DFT-HSE06 predicts that TiSnS4 (space group No. 12) has a calculated monolayer band gap of 0.88 eV.

DFT-HSE06 predicts that C7H14ClN10NdO6 (space group No. 2) (remark: 4f levels left out) has a calculated monolayer band gap of 5.46 eV.